| Formula | Space group | System | Functional | Computed band gap [eV] |
|---|---|---|---|---|
| TiOSe | F4̄3m, No. 216 | lattice fixed to that of ZrOSe | HSE03 | 0.8 |
| copper zirconium phosphide Cu₂ZrP₂ | P3̄m1, No. 164 | +1.6% (0001) biaxial strain, out-of-plane dimension fixed | DFT-LDA | 0.0 |